Simulation summary

## orthorhombic SrPdGa4 intermetallic [Cmcm, no. 63]
r2SCAN results
CIELAB lightness L*: 87
CIELAB a* (+ red, − green): 0.00
colour coordinate b*: 4
colour coordinate C* (CIELAB): 4

## tetragonal Ca4MgAg intermetallic [P4/mmm, no. 123]
r2SCAN results
CIELAB lightness L*: 86
CIELAB a* (+ red, − green): 7
colour coordinate b*: 13
colour coordinate C* (CIELAB): 15

## orthorhombic scandium cobalt boride Sc2Co5B4 [Fmmm, no. 69]
r2SCAN results
CIELAB lightness L*: 76
CIELAB a* (+ red, − green): 4
colour coordinate b*: 4
colour coordinate C* (CIELAB): 5

## cubic Pd3Zn intermetallic [Pm-3m, no. 221]
r2SCAN results
CIELAB lightness L*: 83
CIELAB a* (+ red, − green): -1
colour coordinate b*: 3
colour coordinate C* (CIELAB): 3

## tetragonal Ca2Pd4AlSn3 intermetallic [P-4m2, no. 115]
r2SCAN results
CIELAB lightness L*: 85
CIELAB a* (+ red, − green): -7
colour coordinate b*: 13
colour coordinate C* (CIELAB): 15

## AuSn [Pnma]
r2SCAN results
CIELAB lightness L*: 90
CIELAB a* (+ red, − green): -1
colour coordinate b*: 0.00
colour coordinate C* (CIELAB): 1

## orthorhombic Mg2Sn5 intermetallic [Pmmn, no. 59]
r2SCAN results
CIELAB lightness L*: 91
CIELAB a* (+ red, − green): 1
colour coordinate b*: 0.00
colour coordinate C* (CIELAB): 1

## hexagonal Re3Tc intermetallic [P63/mmc, no. 194]
r2SCAN results
CIELAB lightness L*: 80
CIELAB a* (+ red, − green): -1
colour coordinate b*: 0.00
colour coordinate C* (CIELAB): 1

## orthorhombic SrAg2Au10 intermetallic [Fmmm, no. 69]
r2SCAN results
CIELAB lightness L*: 85
CIELAB a* (+ red, − green): 2
colour coordinate b*: 17
colour coordinate C* (CIELAB): 17

## tetragonal MgPd9Al2 intermetallic [P4/mmm, no. 123]
r2SCAN results
CIELAB lightness L*: 84
CIELAB a* (+ red, − green): -2
colour coordinate b*: 3
colour coordinate C* (CIELAB): 4

## ScZn12 [I4/mmm]
r2SCAN results
CIELAB lightness L*: 84
CIELAB a* (+ red, − green): -2
colour coordinate b*: -4
colour coordinate C* (CIELAB): 5

## Zr3CTe3 [P21/m]
r2SCAN results
CIELAB lightness L*: 68
CIELAB a* (+ red, − green): 2
colour coordinate b*: 2
colour coordinate C* (CIELAB): 3

## orthorhombic TbNiGa4 intermetallic [Cmcm, no. 63]
r2SCAN results
CIELAB lightness L*: 82
CIELAB a* (+ red, − green): 1
colour coordinate b*: 0.00
colour coordinate C* (CIELAB): 1

## orthorhombic La2Au3Al intermetallic [Fmmm, no. 69]
r2SCAN results
CIELAB lightness L*: 80
CIELAB a* (+ red, − green): 0.00
colour coordinate b*: 12
colour coordinate C* (CIELAB): 12

## Sc2ZrRh5Si2 [P4/mbm]
r2SCAN results
CIELAB lightness L*: 74
CIELAB a* (+ red, − green): 3
colour coordinate b*: -1
colour coordinate C* (CIELAB): 3

## cubic CeCr2Al20 intermetallic [Fd-3m, no. 227]
r2SCAN results
CIELAB lightness L*: 86
CIELAB a* (+ red, − green): 0.00
colour coordinate b*: 5
colour coordinate C* (CIELAB): 5